Simulation summary

## wolframite-type GaNbO₄
r2SCAN meta-GGA results
band gap's slope at 300 K (by vibrations at a fixed lattice): -0.65 meV/K
band gap's zero point shift (by vibrations at a fixed lattice): -520 meV
band gap's shift at 300 K (by vibrations at a fixed lattice): -616 meV

## Pt₄SeS₃ (P4̄m2)
r2SCAN meta-GGA results
band gap's slope at 300 K (by vibrations at a fixed lattice): -0.19 meV/K
band gap's zero point shift (by vibrations at a fixed lattice): -25 meV
band gap's shift at 300 K (by vibrations at a fixed lattice): -68 meV